Calculated properties

| formula | space group | theory | G-modulus [GPa] | tensile modulus [GPa] |
|---|---|---|---|---|
| DyThAsS2 | Pnma | r2SCAN | 36 | 93 |
| MgGe14MoO32 | Cmmm | r2SCAN+rVV10 | 139 | 352 |
| RbSrPd4 | F-43m | LDA | 41 | 107 |
| tetragonal Ruddlesden-Popper Sr3Hf2O7 | - | r2SCAN | 86 | 216 |